ordered Hf₀.₅Zr₀.₅O₂ [Pc], Mn incorporated on the Hf sublattice (Mn_Hf), polar orthorhombic phase, Hf and Zr in alternate (001) planes, charge +1, spin 2, about C1 symmetry, nucleus: O with 1 Mn at 1.88 Å, 1 Hf at 2.14 Å and 2 Zr at 2.15 to 2.33 Å, 1.88 Å from the atom with the most spin | PBEsol on HSE06 geometries (remark: a state with opposed spins is lower; the ground state is unsure) | isotropic ¹⁷O hyperfine coupling a 0.35 MHz | axial ¹⁷O hyperfine coupling b (A∥ = a + 2b) 1.82 MHz | quadrupole coupling eQVzz/h of ¹⁷O -3.03 MHz | net spin on the atom (in its Voronoi cell) 0.011 electrons
bixbyite In₂O₃, complex formed by Mo incorporated on the In sublattice and Mg incorporated on the In sublattice (Mo_In–Mg_In), charge +1, spin 1/2, on the In site with 6 O at a mean 2.18 Å and the In site with 6 O at a mean 2.19 Å, about C1 symmetry, nucleus: O with 1 Mo at 1.94 Å and 3 In at 2.29 to 2.32 Å, 1.94 Å from the atom with the most spin | DD-PBE0 on HSE06 geometries | isotropic ¹⁷O hyperfine coupling a -3.66 MHz | axial ¹⁷O hyperfine coupling b (A∥ = a + 2b) -7.34 MHz | quadrupole coupling eQVzz/h of ¹⁷O 2.75 MHz | net spin on the atom (in its Voronoi cell) 0.047 electrons
baddeleyite-type HfO₂, Br incorporated on the O sublattice (Br_O), charge +2, spin 1/2, on the O site with 3 Hf at a mean 2.08 Å, about C1 symmetry, nucleus: O with 3 Hf at 2.04 to 2.15 Å, 2.64 Å from the atom with the most spin | DD-PBE0 on HSE06 geometries (remark: this charge is never the stable one) | isotropic ¹⁷O hyperfine coupling a -7.33 MHz | axial ¹⁷O hyperfine coupling b (A∥ = a + 2b) -6.23 MHz | quadrupole coupling eQVzz/h of ¹⁷O -0.87 MHz | net spin on the atom (in its Voronoi cell) 0.035 electrons
C-type Y₂O₃, complex formed by Si incorporated on the Y sublattice and Si incorporated on the Y sublattice (Si_Y–Si_Y), charge +1, spin 1/2, on the Y site with 6 O at a mean 2.28 Å and the Y site with 6 O at a mean 2.28 Å, about C1 symmetry, nucleus: O with 4 Y at 2.22 to 2.39 Å, 2.39 Å from the atom with the most spin | PBEsol on HSE06 geometries (remark: this charge is never the stable one) | isotropic ¹⁷O hyperfine coupling a -15.4 MHz | axial ¹⁷O hyperfine coupling b (A∥ = a + 2b) -2.81 MHz | quadrupole coupling eQVzz/h of ¹⁷O -1.05 MHz | net spin on the atom (in its Voronoi cell) 0.054 electrons
monoclinic ZrO₂ [P2₁/c], complex formed by N incorporated on the O sublattice and Al incorporated on the Zr sublattice (N_O–Al_Zr), charge -1, spin 1/2, on the O site with 3 Zr at a mean 2.09 Å, about C1 symmetry, nucleus: O with 4 Zr at 2.13 to 2.31 Å, 3.07 Å from the atom with the most spin | PBEsol on HSE06 geometries (remark: this charge is never the stable one) | isotropic ¹⁷O hyperfine coupling a -3.94 MHz | axial ¹⁷O hyperfine coupling b (A∥ = a + 2b) -2.17 MHz | quadrupole coupling eQVzz/h of ¹⁷O -0.74 MHz | net spin on the atom (in its Voronoi cell) 0.014 electrons
rutile SnO₂, complex formed by N incorporated on the O sublattice and F incorporated on the O sublattice (N_O–F_O), charge +1, spin 1/2, about C2v symmetry, nucleus: O with 3 Sn at 2.05 to 2.07 Å, 3.43 Å from the atom with the most spin, mean of 2 alike | r²SCAN on HSE06 geometries (remark: in a test radical the isotropic part was over 25% off the all-electron value) | isotropic ¹⁷O hyperfine coupling a 0.20 MHz | axial ¹⁷O hyperfine coupling b (A∥ = a + 2b) -0.90 MHz
α-Al₂O₃, complex formed by Zr incorporated on the Al sublattice and Y incorporated on the Al sublattice (Zr_Al–Y_Al), charge -1, spin 1, about C1 symmetry, nucleus: O with 3 Al at 1.82 to 2.06 Å and 1 Y at 2.23 Å, 3.34 Å from the atom with the most spin | r²SCAN on HSE06 geometries (remark: in a test radical the isotropic part was over 25% off the all-electron value) | isotropic ¹⁷O hyperfine coupling a -5.90 MHz | axial ¹⁷O hyperfine coupling b (A∥ = a + 2b) -1.66 MHz
anatase TiO2 [I41/amd], Mg on Ti's site next to interstitial H, charge 0, spin 1/2, about Cs symmetry, nucleus: O with 2 Ti at 2.06 Å and 1 Mg at 2.18 Å, with the most spin | r²SCAN on HSE06 geometries (remark: this charge is never the stable one; in a test radical the isotropic part was over 25% off the all-electron value) | isotropic ¹⁷O hyperfine coupling a -98.5 MHz | axial ¹⁷O hyperfine coupling b (A∥ = a + 2b) -124 MHz
hexagonal La2O3 [P-3m1], Sb on La's site, charge -1, spin 1/2, about Cs symmetry, nucleus: O with 1 Sb at 2.16 Å and 3 La at 2.34 to 2.48 Å, 2.16 Å from the atom with the most spin, mean of 2 alike | r²SCAN on HSE06 geometries (remark: this charge is never the stable one; in a test radical the isotropic part was over 25% off the all-electron value) | isotropic ¹⁷O hyperfine coupling a -30.7 MHz | axial ¹⁷O hyperfine coupling b (A∥ = a + 2b) -12.7 MHz
alpha-quartz SiO₂ [P3₂21], complex formed by Sn incorporated on the Si sublattice and Hf incorporated on the Si sublattice (Sn_Si–Hf_Si), charge -1, spin 1/2, about C1 symmetry, nucleus: O with 1 Si at 1.58 Å and 1 Sn at 2.02 Å, 2.02 Å from the atom with the most spin | DD-PBE0 on HSE06 geometries (remark: a lower, rearranged state exists) | isotropic ¹⁷O hyperfine coupling a -129 MHz | axial ¹⁷O hyperfine coupling b (A∥ = a + 2b) -25.0 MHz | quadrupole coupling eQVzz/h of ¹⁷O 4.00 MHz | net spin on the atom (in its Voronoi cell) 0.154 electrons
β-Ga₂O₃ [C2/m], complex formed by Li incorporated on the Ga sublattice and F incorporated on the O sublattice (Li_Ga–F_O), charge +2, spin 3/2, on the Ga site with 4 O at a mean 1.84 Å and the O site with 4 Ga at a mean 2.01 Å, about Cs symmetry, nucleus: O with 3 Ga at 1.86 to 1.97 Å, 4.91 Å from the atom with the most spin, mean of 2 alike | HSE06 hybrid DFT (remark: the ground state is unsure) | isotropic ¹⁷O hyperfine coupling a -12.7 MHz | axial ¹⁷O hyperfine coupling b (A∥ = a + 2b) -8.01 MHz | quadrupole coupling eQVzz/h of ¹⁷O 3.35 MHz | field-gradient asymmetry η 0.14 | net spin on the atom (in its Voronoi cell) 0.136 electrons | net s spin on the atom (in its PAW sphere) 0.005 electrons
sinoite (Si₂N₂O), complex formed by an O-on-N antisite defect and B incorporated on the Si sublattice (O_N–B_Si), charge +1, spin 1/2, about C1 symmetry, nucleus: O with 1 B at 1.35 Å and 1 Si at 1.66 Å, 2.47 Å from the atom with the most spin | HSE06 hybrid DFT | isotropic ¹⁷O hyperfine coupling a -8.34 MHz | axial ¹⁷O hyperfine coupling b (A∥ = a + 2b) -6.20 MHz | quadrupole coupling eQVzz/h of ¹⁷O -6.09 MHz | field-gradient asymmetry η 0.53 | net spin on the atom (in its Voronoi cell) 0.033 electrons | net s spin on the atom (in its PAW sphere) 0.001 electrons
periclase (MgO), complex formed by N incorporated on the O sublattice and Al incorporated on the Mg sublattice (N_O–Al_Mg), charge +1, spin 1/2, about C2v symmetry, nucleus: O with 6 Mg at 2.10 to 2.14 Å, 2.93 Å from the atom with the most spin, mean of 2 alike | HSE06 hybrid DFT | isotropic ¹⁷O hyperfine coupling a -11.0 MHz | axial ¹⁷O hyperfine coupling b (A∥ = a + 2b) -7.67 MHz | quadrupole coupling eQVzz/h of ¹⁷O -0.81 MHz | field-gradient asymmetry η 0.31 | net spin on the atom (in its Voronoi cell) 0.043 electrons | net s spin on the atom (in its PAW sphere) 0.002 electrons
hafnon (HfSiO₄), complex formed by a missing Hf atom and P incorporated on the Si sublattice (V_Hf–P_Si), charge 0, spin 1/2, about C1 symmetry, nucleus: O with 1 Si at 1.63 Å and 2 Hf at 2.11 to 2.26 Å, 2.85 Å from the atom with the most spin | DD-PBE0 on HSE06 geometries (remark: this charge is never the stable one) | isotropic ¹⁷O hyperfine coupling a -3.45 MHz | axial ¹⁷O hyperfine coupling b (A∥ = a + 2b) -2.82 MHz | quadrupole coupling eQVzz/h of ¹⁷O 2.92 MHz | net spin on the atom (in its Voronoi cell) 0.013 electrons
InGaZnO4 [P2/m], W on In's site next to Zn on Ga's site, Ga and Zn ordered in rows, charge 0, spin 1, on the In site with 6 O at a mean 2.19 Å, about Cs symmetry, nucleus: O with 1 W at 2.03 Å, 1 Zn at 2.05 Å and 2 In at 2.19 to 2.24 Å, 2.03 Å from the atom with the most spin, mean of 2 alike | r²SCAN on HSE06 geometries (remark: sensitive to the k-mesh; in a test radical the isotropic part was over 25% off the all-electron value) | isotropic ¹⁷O hyperfine coupling a -4.98 MHz | axial ¹⁷O hyperfine coupling b (A∥ = a + 2b) -2.47 MHz
tetragonal TiSrO₃, Tc incorporated on the Ti sublattice (Tc_Ti), charge +1, spin 1, about C1 symmetry, nucleus: O with 2 Ti at 1.87 to 2.04 Å and 2 Sr at 2.73 Å, 4.37 Å from the atom with the most spin, mean of 2 alike | HSE06 hybrid DFT (remark: some of the distortion may be the host's own) | isotropic ¹⁷O hyperfine coupling a -0.53 MHz | axial ¹⁷O hyperfine coupling b (A∥ = a + 2b) -0.57 MHz | quadrupole coupling eQVzz/h of ¹⁷O -0.97 MHz | field-gradient asymmetry η 0.20 | net spin on the atom (in its Voronoi cell) 0.006 electrons | net p spin on the atom (in its PAW sphere) 0.004 electrons